First-principles data

reaction Ru(MeCp)* + H* → Ru* + MeCpH* on Ru(0001), MeCpH: 1-methylcyclopentadiene | optB88-vdW//rev-vdW-DF2 (remark: this method puts whole depositions too far uphill) | reaction energy relative to isolated adsorbed species, without coadsorbate interactions: 0.76 eV
elementary step NH₃* → NH₂* + H* on CO-covered Mo(110) with 7.1 preadsorbed CO per nm², 1.12 nm² cell | r2SCAN+rVV10//rev-vdW-DF2 (remark: not checked against measurements) | reaction energy relative to isolated adsorbed species, without coadsorbate interactions: -0.40 eV
acac(ads) + N₂H₄(ads) → Hacac(ads) + NH₂NH(ads) on Ir(211), Hacac: acetylacetone (enol), acac: acetylacetonate | RPBE//rev-vdW-DF2 (remark: not checked against measurements) | reaction energy relative to isolated adsorbed species, without coadsorbate interactions: 0.29 eV
amorphous Si3N4 with 4.3 NH2 and 4.3 NH per nm², etch step (*N)2SiF2 + HF(g) → (*N)SiF3 + *NH (HF breaking the Si-N back bond; once the site has reacted with 1 HF; the site also has a dative bond to *NH), at the Si that starts bonded to F at 1.64, F at 1.68, N at 1.86, N at 1.96 and N at 1.97 Å, whose 1.86 Å bond breaks, 1.16 nm² cell | r2SCAN+rVV10 (remark: not checked against measurements; its edge-sharing tetrahedra may be unusually reactive; one patch of a glass that a learned potential made; one site of one small amorphous model; the surface is metastable, as it has a lower form) | energy of reaction (infinitely separated reactants to product): -1.02 eV
a-SiO₂ with 4.1 Si-CH₃ groups/nm², etch step (*O)3Si(CH3) + HCl(g) → (*O)2SiCl(CH3) + *OH (HCl breaking the Si-O back bond), at the Si that starts bonded to O at 1.61, O at 1.64, O at 1.66 and C at 1.84 Å, whose 1.66 Å bond breaks, 1.45 nm² cell | HSE06-D3(BJ)//r2SCAN+rVV10 with a CCSD(T) cluster correction (remark: not checked against measurements; may include the release of crowding strain; one patch of a glass that a learned potential made; one site of one small amorphous model) | energy of reaction (infinitely separated reactants to product): -0.92 eV
the reaction MoOBr4* → MoBr4* + O* on Si-terminated tetragonal MoSi2(112) | RPBE//rev-vdW-DF2 (remark: this method puts whole depositions too far uphill; the surface itself rearranges) | reaction energy relative to isolated adsorbed species, without coadsorbate interactions: -0.06 eV
AlFI* → AlI* + F* on the Al-terminated Al₃Ta(110) surface | r2SCAN+rVV10//rev-vdW-DF2 (remark: this method puts whole depositions too far uphill; the surface itself rearranges) | reaction energy relative to isolated adsorbed species, without coadsorbate interactions: 0.73 eV
bare C54-TiSi2(001), reaction Ru(tmm)(CO)3 → Ru(tmm)(CO)2* + CO* (Ru(tmm)(CO)3 = tricarbonyl(trimethylenemethane)ruthenium) at a full inhibitor layer of (dimethylamino)trimethylsilane (bound by SiMe3(NMe2) → SiC3H9* + C2H6N*; 1.3 per nm²), 1.57 nm² cell | optB88-vdW//r2SCAN+rVV10 (remark: not checked against measurements; the inhibitors move aside, over an unknown barrier; the slab has a lower form) | energy of the adsorbed products relative to the separated reactants: -0.99 eV